Simulation summary

DD-r2SCAN gives a nitrogen–aluminum divacancy (V_{N}–V_{Al}) in 2H-aluminum nitride (total magnetization (μB): 0 for q = +2, 1 for q = +1) (remark: the spin is unsure; may be a broken-symmetry spin state) a mass-weighted atomic displacement between the relaxed +2 and +1 charge states of 1.25 amu^½ Å and a maximum ionic displacement between the +2 and +1 charge states of 0.11 angstrom.
DFT-HSE06 gives aluminum on the silicon site near the interface of Si3N4 on polar-face Al0.25Ga0.75N (2.6 Å into amorphous Si3N4 from interface 1 (metal-polar Al0.25Ga0.75N(0001)/Si3N4), site bonded to 4 N) (remark: one site in one model; a metastable level; involves a charge at which the stack's own anions bond to each other; the defect moves or rebonds away from this site; not converged with the cell's size; this method missed its lab check; includes rebonding) a ΔQ between the relaxed geometries of charge states +1 and 0 of 8.6 amu^½ Å.
DFT-HSE06 predicts that oxygen vacancy (V_O) close to the interface between amorphous HfO2 and amorphous In2O3 (distance to interface 1 = 3.7 Å, in a-In2O3, In coordination number 3) (remark: one site in one model; one charge is only metastable; the glass itself may hold the carrier; a lower structure may be missing; this method missed its lab check; includes rebonding) has a ΔQ between the relaxed geometries of charge states +2 and 0 of 20.4 amu^½ Å.
HISS gives a vacancy–In defect pair (V_{Ga}–In_{Ga}) in wurtzite gallium nitride (total magnetization (μB): 2 for q = +1, 3 for q = 0) (remark: the same atoms are lower as another defect; may be a broken-symmetry spin state; the spin is unsure) a mass-weighted atomic displacement between the relaxed +1 and 0 charge states of 2.19 amu^½ Å and a maximum ionic displacement between the +1 and 0 charge states of 0.22 angstrom.
HISS predicts that a vacancy–Al defect pair (V_{Zn}–Al_{Ga}) in IGZO [P2/m] (cation-ordered structure, total magnetic moment 0 μB for q = 0 and 1 μB for q = -1, metastable configuration at q = 0) (remark: one charge is never the lowest (negative U); may be a broken-symmetry spin state) has a mass-weighted atomic displacement between the relaxed 0 and -1 charge states of 5.50 amu^½ Å and a maximum ionic displacement between the 0 and -1 charge states of 0.31 angstrom.
HISS predicts that an O–B defect pair (O_{N}–B_{Si}) in beta-silicon nitride (N site type: 3 × Si at mean 1.74 Å, spin polarization 1 μB at q = -1 and 0 μB at q = -2, metastable minimum used for q = -1) (remark: one charge is never the lowest (negative U); the pair isn't bound at some charges) has a mass-weighted atomic displacement between the relaxed -1 and -2 charge states of 2.10 amu^½ Å and a maximum ionic displacement between the -1 and -2 charge states of 0.21 angstrom.
HISS predicts that a Si–Bi defect pair (Si_{i}–Bi_{Si}) in silicon-I (total magnetization (μB): 1 for q = 0, 0 for q = -1) (remark: it has rearranged away from the named sites) has a mass-weighted atomic displacement between the relaxed 0 and -1 charge states of 0.89 amu^½ Å and a maximum ionic displacement between the 0 and -1 charge states of 0.06 angstrom.
DFT-HSE06 gives C on O's site in rutile SnO2 [P42/mnm] (net spin 1 μB at charge +3 and 0 μB at charge +2) (remark: it has rearranged away from the named sites; the same atoms are lower as another defect) a mass-weighted atomic displacement between the relaxed +3 and +2 charge states of 10.37 amu^½ Å and a maximum ionic displacement between the +3 and +2 charge states of 0.74 angstrom.
HISS gives a Mg–Mg defect pair (Mg_{Si}–Mg_{Si}) in 4H-silicon carbide [P63mc] (hk configuration on the Si sublattice, M = 2 μB (q = 0) and 3 μB (q = -1), metastable geometry in the -1 charge state) (remark: the spin is unsure; may be a broken-symmetry spin state) a mass-weighted atomic displacement between the relaxed 0 and -1 charge states of 0.83 amu^½ Å and a maximum ionic displacement between the 0 and -1 charge states of 0.08 angstrom.
HISS gives a vacancy–P defect pair (V_{Ge}–P_{Si}) in zinc blende SiGe (ordered alloy, total magnetic moment 1 μB for q = 0 and 0 μB for q = -1) (remark: the same atoms are lower as another defect) a mass-weighted atomic displacement between the relaxed 0 and -1 charge states of 5.82 amu^½ Å and a maximum ionic displacement between the 0 and -1 charge states of 0.56 angstrom.
DFT-HSE06 gives Os on In's site in bixbyite In2O3 [Ia-3] (on the In site with 6 O neighbours at a mean 2.19 Å, net spin 2 μB at charge +3 and 3 μB at charge +2, in a metastable form at charge +2) a mass-weighted atomic displacement between the relaxed +3 and +2 charge states of 2.51 amu^½ Å and a maximum ionic displacement between the +3 and +2 charge states of 0.15 angstrom.
DFT-r2SCAN gives substitutional Hg on the Ti site in rutile titanium dioxide [P42/mnm] (total magnetization (μB): 0 for q = +2, 1 for q = +1) (remark: one charge is never the lowest (negative U); depends on the cell's size) a mass-weighted atomic displacement between the relaxed +2 and +1 charge states of 1.50 amu^½ Å and a maximum ionic displacement between the +2 and +1 charge states of 0.11 angstrom.